Computed values

Calculations on the C-C pair (C_O–C_O) in corundum (Al2O3) (charge +2, atom: Al with 4 O at 1.73 to 2.16 Å and 2 C at 2.06 to 2.07 Å, 2.1 Å from the defect) with r2SCAN yield an Al Bader charge q (ground state) of 2.46 e and a Bader charge difference Δq of Al (defective minus pristine crystal) of -0.05 e.